We ran PBEsol on RuCo4Al5 (space group P4/mmm) and found that its ΔHf is -0.62 eV per atom.

We ran TM on TiNb2Ga3 (space group P2/m) and found that its N(E) within ~0.4 eV of EF is 0.484 states/eV per atom.

When Y_Sn in α-Sn (1 in every 32 substituted) is calculated with SOGGA (remark: doubtful), the energy of substitution is 1.10 eV.

When C_i^× in MgCu9In2 (space group C2/m) (36-atom simulation cell) is calculated with r2SCAN-L, the N(E) within ~0.4 eV of EF is 0.338 states/eV per atom.

We ran rev-vdW-DF2 on Fe4Al3 (space group I4/mmm) and found that its N(E) within ~0.2 eV of EF is 0.649 states/eV per atom, its spin polarisation near the Fermi level is -17.18 % and its maximum spin magnetic moment on a single atom is 2.238 Bohr magnetons.

We ran vdW-DF on Bi_Po in PoO2 (space group Fm-3m) (1 in every 16 substituted) (remark: doubtful: the moment doesn't fit the electron count, so bands are partly filled on this k-mesh) and found that its total spin moment ms of the cell is 0.566 Bohr magnetons and its maximum spin magnetic moment on a single atom is 0.060 Bohr magnetons.

We ran HSE06 on a (001) film of NiCu (about 12 Å thick, with Ru for the outermost Cu) and found that its N(E) within ~0.2 eV of EF is 0.305 states/eV per atom, its spin polarisation near the Fermi level is -24.32 % and its maximum spin magnetic moment on a single atom is 2.151 Bohr magnetons.

When CaZnPb (11-20) (space group P6_3mc) (11.8 Å thick layer) is calculated with LDA (remark: doubtful: it includes the strain energy of another functional's geometry), the E_surf is 0.92 J/m2.

We ran SevenNet-0 (machine-learned potential) on N_O (5-fold site) in La2Cu2O5 (space group Cm) (1 in every 20 substituted) and found that its energy of substitution is 3.63 eV.

We ran optB88-vdW on SbAt3 (space group R-3) and found that its calculated minimum direct band gap is 1.530 eV.

When Ta2AlC (11-20) (space group R3m) (4.6 Å thick layer) is calculated with r2SCAN+D3(BJ)-ATM+SOC, the calculated E_gap is 0.00 eV. In experiments on bulk Ta2AlC (211 MAX phase, P63/mmc), the band gap is 0 eV (a metal, no gap).

We ran MACE-MPA-0+D3(BJ) (machine-learned potential) on LaYTa2O8 (space group C2) and found that its K0 is 148 GPa.

We ran HSE06 on Ti5WGe2Si2 (space group Cmmm) and found that its calculated E_gap is 0.00 eV.

We ran MACE-MPA-0 (machine-learned potential) on Hf2Zr2S3O3 (space group Cm) and found that its Debye temperature from elastic constants is 311.3 K.

When Ta5Re6Si (space group Cmmm) is calculated with LDA (VWN), the N(E) within ~0.4 eV of EF is 0.444 states/eV per atom.

When MoSSe (space group Pnnm) is calculated with r2SCAN+D3(BJ), the 50th-percentile optical transition energy is 3.931 eV.

We ran HSE06 on KRhSe2 (space group R-3m) and found that its calculated minimum direct band gap is 1.960 eV.

When Zr2N (101) (space group I4_1/amd) (8.1 Å thick layer) is calculated with r2SCAN, the WF is 3.02 eV.

When Ag_Pt in Hf2PtNiSi2 (space group R3m) (1 in every 4 substituted) is calculated with LDA (remark: doubtful: it includes the strain energy of another functional's geometry), the energy of substitution is 3.07 eV.

When MoCr (space group Pm-3m) is calculated with HSE12s, the calculated E_gap is 0.00 eV.

When ordered NiNb2S4Te0.5Se1.5 (space group P1) is calculated with r2SCAN+D3(BJ), the E_mix (ref. NiNb2S4Se2 and NiNb2S4Te2, both C2/m) is 0.508 meV/atom.

We ran r2SCAN on the (100) surface of Si2GeSn (space group Ama2) (6.0 Å film, hydrogen-capped) and found that its nucleus-to-nucleus film thickness excluding hydrogen atoms is 4.545 Å and its d_min (non-H atoms only) is 2.383 Å.

When GaGeSe (space group R-3m) is calculated with SCAN+rVV10, the effective mass of electrons is 0.09 mₑ.

We ran HSE03+SOC on Na3Tl2Br5 (100) (space group C2/m) (18.9 Å thick layer) and found that its E_vac − E_VBM is 6.61 eV.

When InCrO3 (10-11) (space group R-3) (8.6 Å thick layer) is calculated with PBEsol+DMFT, the largest long-lived d-shell local moment in the paramagnetic state is 2.891 Bohr magnetons and the largest instantaneous d-shell moment m_inst is 3.050 Bohr magnetons.

We ran r2SCAN on Sb substituting for Ge (10-fold site) in HfTi3Ge2Si6 (space group C2) (1 in 6) and found that its a is 4.940 Å, its b-axis length is 8.482 Å, its unit-cell edge length c is 8.690 Å, its average of the 10 shortest interatomic distances from the doping site is 2.805 Å and its ΔV_atom/V_atom is 1.412 %.

We ran PBEsol+D3(BJ) on CrB-type YGe (100) (4.2 Å thick layer) and found that its E_surf is 2.01 J/m2.

When the (001) surface of MgFe4Sn6 (space group I-42m) (9.5 Å film) is calculated with r2SCAN+rVV10, the magnetic moment is 0.95 μB per atom.

We ran HSE06 on BaAl2Ga2O7 (space group P6_3/m) and found that its C44 is 76.24 GPa, its E_mix (ref. BaGa4O7 and BaAl4O7, both P63/m) is 18.71 meV/atom, its Poisson's ratio (Hill) is 0.287, its longitudinal wave speed cL in a polycrystal is 7.277 km/s, its vt (polycrystal) is 3.979 km/s and its Debye temperature from elastic constants is 573.7 K.

We ran LDA on ZrCoNiSn (110) (space group F-43m) (8.8 Å thick layer) and found that its WF is 4.20 eV.

We ran PBEsol on Cs6TaNbPo8 (space group P-43m) and found that its direction-averaged hole mass mh (harmonic mean) is 0.857 mₑ and its E_mix (ref. Cs3TaPo4 and Cs3NbPo4, both I-43m) is 0.021 meV/atom.

When Li_i^× in ScCr2AlO6 (space group R3) (40-atom simulation cell) is calculated with PBE0, the calculated E_gap (HOMO-LUMO) is 1.750 eV, the total spin moment ms of the cell is 23 Bohr magnetons and the maximum spin magnetic moment on a single atom is 2.602 Bohr magnetons.